Calculated properties

compound	space group	case	functional	remark	energy of substitution [eV]
tetragonal Ti$_{2}$In$_{5}$	P4/mbm	titanium-site niobium, site fraction 1/8	HSE	-	0.06
cubic NiAl$_{7}$	Fm$\bar{3}$m	nickel-site copper, site fraction 1/4	MACE-MPA-0 (machine-learned potential)	-	0.52
V2MoCr	Fm-3m	Hf substituting for Mo, 1 in 8	r²SCAN	-	1.32
orthorhombic ordered In$_{0.125}$Al$_{0.875}$As	Pmm2	indium-site lead, site fraction 1/4	SOGGA	doubtful: it includes the strain energy of another functional's geometry	1.46
monoclinic ordered Cd$_{0.375}$Hg$_{0.625}$Te	Cm	tellurium-site bismuth (site 6 of 8), site fraction 1/16	r²SCAN	-	1.39
orthorhombic B$_{3}$P$_{2}$Sb	Imm2	boron-site gallium (next to 3 P and 1 Sb), site fraction 1/27	DFT-LDA	doubtful: it includes the strain energy of another functional's geometry	1.13
monoclinic Ga$_{6}$P$_{5}$Sb	Cm	gallium-site lead (site 1 of 4), site fraction 1/18	DFT-LDA	doubtful: it includes the strain energy of another functional's geometry	1.46
chalcopyrite ZnGeAs$_{2}$	-	germanium-site silver, site fraction 1/8	HSE	doubtful: it includes the strain energy of another functional's geometry	2.59
orthorhombic La$_{3}$IrO$_{7}$	Cmcm	iridium-site ruthenium, site fraction 1/4	r²SCAN	-	-1.28
orthorhombic GeSi$_{3}$C$_{3}$Sn	Amm2	carbon-site nitrogen (4-fold site), site fraction 1/12	r²SCAN+D3(BJ)-ATM	-	-1.45
L12 AuCu$_{3}$	-	copper-site arsenic, site fraction 1/24	GGA-PBEsol	-	0.60
trigonal Au$_{7}$In$_{3}$	P$\bar{3}$c1	gold-site mercury (next to 7 Au and 3 In), site fraction 1/42	GGA-PBEsol	-	0.30